Simulation summary

Crystal & Symmetry & Case & Functional & Result \\
\hline
Pd3TlInSe2 & R-3m & - & DFT (PBE) & crystallographic density Dx 8.94 g/cm^3; formation energy ΔEcp relative to the most competing phases 55 meV per atom; cohesion energy 3.35 eV per atom; N(EF) 0.45 per eV per atom \\
LiAuGe & F-43m & - & isotropic Eliashberg theory in PBEsol & Tc (isotropic Migdal–Eliashberg) 2.1 K \\
potassium orthovanadate & I-42m & - & DFT (r2SCAN) & theoretical lowest direct bandgap 4.32 eV \\
CsCdIBr2 & P4/mmm & - & r2SCAN+rVV10 & mh* along the heaviest direction 1.99 m_e; splitting between the top two valence bands at the VBM 0.03 eV; minimum energy separation to the next conduction band for states near the CBM 4.21 eV; smallest separation ΔE_min to the next band for near-edge hole states 0.00 eV; energy of the lowest opposite-spin conduction state above the conduction band minimum 0.00 eV; abs(Ev↑ − Ev↓) 0.00 eV \\
LaPd2SiP & I4mm & - & optB86b-vdW & crystallographic density Dx 7.66 g/cm^3; formation energy ΔEcp relative to the most competing phases 37 meV per atom; N(EF) 0.40 per eV per atom \\
CdGa2I2Br6 & P-3 & - & DFT (r2SCAN) & effective electron mass mn* in the direction of lowest mass 0.48 m_e; electron effective mass in the heaviest direction 1.65 m_e; electron effective mass for density of states calculations 0.65 m_e; energy of the next band above the CBM at the same k-point, relative to the CBM 1.04 eV; minimum energy separation to the next conduction band for states near the CBM 0.90 eV; lowest hole effective mass in any crystal direction 10.34 m_e \\
Rb4SrCd4O7 & C2/c & - & DFT (r2SCAN) & crystallographic density Dx 5.30 g/cm^3; formation energy ΔEcp relative to the most competing phases 22 meV per atom; cohesion energy 3.26 eV per atom \\
ditantalum nitride & P-31m & wavelength: 633, thickness: 10 & PBEsol, for the best-conducting or the mean polarisation & ħω_p of the lowest plasmon (most conductive polarisation or polarisation average) 22.50 eV \\
bismuth sulfobromide & Pnma & - & r2SCAN+rVV10 with independent particles and r2SCAN+rVV10's gap & high-frequency dielectric constant ε∞ in the independent-particle approximation 8.78; spread of the absorption onset energy E_onset between polarisations 0.27 eV \\
Na3AuSe2 & R-3c & - & hybrid DFT (HSE06) & theoretical energy band gap 2.93 eV \\
KNa2BN2 & I4/mmm & - & hybrid DFT (HSE06) & theoretical lowest direct bandgap 3.46 eV; crystallographic density Dx 2.25 g/cm^3; formation energy ΔEcp relative to the most competing phases -16 meV per atom \\
Rb3NbTe4 & Pnma & - & r2SCAN+rVV10 & net magnetic moment μ 0.00 μB/atom \\